DFT results

| Formula | Space group | Method | Magnetic moment [μB/atom] |
|---|---|---|---|
| InYCs₂H₆ | Fm3̄m, no. 225 | r²SCAN | 0.00 |